* VWNiPt3 (No. 59): DFT-r2SCAN volume per atom 14.2 Å^3/atom
* Ca27HgC27Se8 (P-6m2), (11-21) surface: DFT-r2SCAN (remark: perhaps lowered by a distortion) surface formation energy 0.83 J/m2
* NaWO3 (P4/mbm): DFT-r2SCAN B0 161 GPa
* NbReO6 (No. 2): DFT-HSE06 theoretical band gap 1.94 eV
* KPbBiTeO6 (No. 1): DFT-HSE06 theoretical Eg (direct) 4.01 eV, theoretical band gap with SOC 3.49 eV
* NaSnSi3P4 (No. 12): r2SCAN+rVV10 mean surface energy of the equilibrium morphology 0.38 J/m2, fractional area of the dominant set of symmetry-equivalent faces on the Wulff polyhedron 41 %, flatness of the equilibrium crystal habit 1.27, elongation of the equilibrium morphology 2.53, sphericity (Wulff construction) 0.78, formation energy of a 5 nm nanoparticle -0.181 eV/atom
* CoAsP (No. 14): DFT-r2SCAN heat of formation -0.41 eV/atom
* InSb (No. 164): r2SCAN+rVV10 net spin moment 0.00 μB/atom
* Ti6Mo2N9 (No. 44): DFT-r2SCAN volume per atom 10.0 Å^3/atom
* LaPaO4 (R-3m): DFT-PBEsol net spin moment 0.00 μB/atom
* Nd3CuSiS7 (No. 173): DFT-r2SCAN heat of formation -1.81 eV/atom
* K3BiPa2O9 (No. 65): DFT-r2SCAN net spin moment 0.00 μB/atom
* CaYSi2Te6 (No. 2): r2SCAN+rVV10 shear elastic modulus 16 GPa, Young's modulus 41 GPa
* InSeF (C2/m): r2SCAN+rVV10 net spin moment 0.00 μB/atom
* NiZn2 (No. 12): DFT-r2SCAN ρ 8.52 g/cc, energy relative to competing phases 46 meV per atom, atomisation energy per atom 2.71 eV/atom, electronic DOS g(EF) 0.43 per eV per atom
* Mn3GaC (No. 221): DFT-r2SCAN heat of formation -0.16 eV/atom
* Mg2Sc7InTiTe14Se2 (No. 160): r2SCAN+rVV10 volume per atom 30.9 Å^3/atom
* EuSiN2 (P21/c): DFT-r2SCAN heat of formation -1.38 eV/atom
* RbSc2Hf2N5 (No. 166): DFT-r2SCAN B0 163 GPa
* NaCl-type BaO: r2SCAN0 theoretical Eg (direct) 4.23 eV, ρ 6.06 g/cc, energy relative to competing phases -532 meV per atom [lab value: smallest direct gap 3.98 eV (NaCl type, single crystal, 2 K, direct gap at X point), density 5.992 g/cm³ (cubic, single crystal, 298 K)]
* Zr3Co4Al8 (No. 225): DFT-r2SCAN ρ 5.51 g/cc, energy relative to competing phases 7 meV per atom, atomisation energy per atom 4.87 eV/atom, electronic DOS g(EF) 0.36 per eV per atom
* ordered Sn0.5Ge0.5N(101) surface (No. 122): r2SCAN+rVV10 (remark: perhaps lowered by a distortion) surface formation energy 0.02 J/m2
* AgAsSe (No. 62): r2SCAN+rVV10 net spin moment 0.00 μB/atom
* ScWMo2 (No. 129): DFT-r2SCAN volume per atom 17.6 Å^3/atom
* Sc2PtSi6 (No. 65): DFT-r2SCAN heat of formation -0.50 eV/atom
* Sm4RhSn4 (C2/m), (100) surface: DFT-PBEsol surface formation energy 1.06 J/m2
* Ta3B2 (No. 127): DFT-r2SCAN volume per atom 12.6 Å^3/atom
* Mg2ZrN2 (No. 164): r2SCAN+rVV10 net spin moment 0.00 μB/atom
* NbCu3Po4 (P-43m): DFT-HSE06 theoretical Eg (direct) 1.78 eV
* PdZrTe2 (No. 166): DFT-r2SCAN ρ 7.60 g/cc, energy relative to competing phases 381 meV per atom, atomisation energy per atom 4.11 eV/atom, electronic DOS g(EF) 0.43 per eV per atom
* Zr7W2Ge2C8 (P63/mmc), (0001) surface: DFT (LDA) surface formation energy 1.71 J/m2
* In8Bi (No. 162): r2SCAN+rVV10 ρ 7.83 g/cc, atomisation energy per atom 2.61 eV/atom, electronic DOS g(EF) 0.48 per eV per atom